Calculated properties

## an adatom of Ti on free-standing monolayer WS2 (2H) under 2% biaxial compression
r2SCAN+rVV10 results
remark: the same atoms are lower as another defect; such values missed their lab check
trap level E_t − E_v (0/+1): 1.24 eV
trap depth E_c − E_t (0/+1): 0.86 eV
ε(+1/0) vs. vacuum: -4.62 eV
trap level E_t − E_v (-1/0): 2.23 eV
trap depth E_c − E_t (-1/0): -0.13 eV
ε(0/-1) vs. vacuum: -3.63 eV

## shorted MIM structure with HfN(001) plates and a (001)-oriented Pca2_1 Hf0.5Zr0.5O2 insulator, t_FE = 8 cation layers, ordered cations, B1-HfN strained to the FE lattice, abrupt monodomain model, P vs. cubic fluorite
PBEsol with a finer k-mesh on r2SCAN+rVV10 geometries results
remark: the same calculation in r2SCAN+rVV10 missed its lab check; includes any change in the interface's bonding
switching-induced shift of the electron injection barrier (P away from minus toward the electrode): 0.91 eV

## Nb4N3 (niobium nitride) (space group I4/mmm, tetragonal), vacancy-assisted chromium migration, on the Nb sublattice, in a pair with one Nb vacancy
PBEsol on r2SCAN geometries results
remark: not checked against measurements
impurity–vacancy binding energy (positive if attractive): 0.08 eV

## clean (111) surface of Cu, reaction MoOCl4 → MoOCl3* + Cl* (dissociative adsorption), 0.88 nm² slab cell
RPBE//r2SCAN+rVV10 results
remark: r2SCAN+rVV10 missed its lab check on barriers; a higher saddle may lie on the way; the saddle covers only a later part of the step; the saddle covers only part of the step
energy barrier of the reverse step: 0.07 eV